Computed values

[HSE06] baddeleyite-type HfO2, substitutional zirconium impurity at the hafnium site complexed with a substitutional carbon impurity at the oxygen site (remark: C_O–Zr_Hf(+6) has rearranged away from the named sites; C_O–Zr_Hf(+6) may not be converged): metastable transition level ε(+6/+5) measured from the VBM = 2.69 eV, metastable transition level ε(+6/+5) measured down from the CBM = 3.00 eV